{"formula": "RbLiCdS2", "sg": "I-4m2", "xc": "PET-OMat-S (machine-learned potential)", "C44 [GPa]": 5.10, "Poisson's ratio (Hill)": 0.310, "polycrystalline longitudinal sound velocity [km s⁻¹]": 3.360, "transverse elastic wave velocity in the polycrystal [km s⁻¹]": 1.764, "θD from the mean sound velocity [K]": 200.6}